| Compound | Space group | Theory | Cell volume per atom [A^3/atom] |
|---|---|---|---|
| monoclinic CsInSe₂ | C2/c | r2SCAN+rVV10 | 36.4 |
| tetragonal Hf₅TaPd₈ | P4/mmm | DFT-r2SCAN | 17.3 |